Calculated properties

K2ReN3 (Cmcm) | r²SCAN+rVV10 | modulus of rigidity 18 GPa | modulus of elasticity in tension 46 GPa